DFT-r2SCAN predicts that Y5PtCu2 (I4/mcm) has a ΔEf of -0.46 eV/atom. r2SCAN+rVV10 predicts that NaSrBr2Cl (Cmcm) has an unsigned quadrupole coupling constant (QCC) of Sr of 15.5 MHz, a highest Sr NQR frequency of 2.55 MHz, an EFG tensor eigenvalue Vzz for Br of -5.21 ×10²¹ V/m², a quadrupole asymmetry parameter for bromine of 0.07, an unsigned quadrupole coupling constant (QCC) of Br of 38.9 MHz and a highest Br NQR frequency of 19.5 MHz. r2SCAN shifted to the HSE06 gap gives silver vanadium trioxide (Cmcm) a refractive index in the long-wavelength limit of 2.09, an optical dielectric constant of 4.36, a real refractive index (589 nm) of 2.21, a birefringence in the long-wavelength limit of 0.137, a birefringence at 589 nm of 0.119 and an E_onset (direct absorption, α = 1/μm) of 2.82 eV. r2SCAN+rVV10 gives Ba₂ScAu₃Sb₄ (P4̄m2) an atomic volume of 27.1 A^3/atom. DFT-r2SCAN gives Ag5CuF8 (I-4) a volume magnetization μ0M of 0.13 T. DFT-r2SCAN predicts that MgIr₂Al (P4/mmm) has an ε2 at 0.5 eV excluding the intraband (Drude) term of 24, an ε2 at 0.75 eV excluding the intraband (Drude) term of 6.6, an ε2 at 1 eV excluding the intraband (Drude) term of 3.1, an ε2 at 1.25 eV excluding the intraband (Drude) term of 2.8, an ε2 at 1.5 eV excluding the intraband (Drude) term of 4.2 and an ε2 at 2 eV excluding the intraband (Drude) term of 12. DFT-r2SCAN predicts that Ti₃MoGa (Cmcm) has a volume-normalised absorption cross-section of a small spherical particle in water over 400–700 nm of 11 μm²/μm³ and a volume-normalised absorption cross-section of a small spherical particle in water over 700–1350 nm of 3.4 μm²/μm³. DFT-r2SCAN predicts that K₃Cd₄F₁₂ (Im3̄) has a magnetic moment per atom of 0.00 μB per atom.